First-principles data

InAl2P2Sb (space group P3m1), (11-20) surface, 4.1 Å film; HSE (remark: doubtful: it includes the strain energy of another functional's geometry); surface energy γ: 0.4 J m⁻²
T′-lanthanum cuprate, Mo atom occupying a La lattice site, 1 out of 10; HSE (remark: doubtful: the result may have an error that comes from the set-up or the analysis); maximum atom-resolved spin moment: 0.579 Bohr magnetons
tetragonal SnGa5Ti4 (space group P4/m, #83); HSE12; electronic DOS in a window of about ±0.4 eV centered on the Fermi energy: 0.306 states/eV per atom
B2 CuPd, Zr atom occupying a Pd lattice site, 1 out of 16; r²SCAN; a: 2.993 angstrom; average nearest-neighbor distance at the 8-coordinate dopant site: 2.672 angstrom; relative change in mean atomic volume: 1.346 %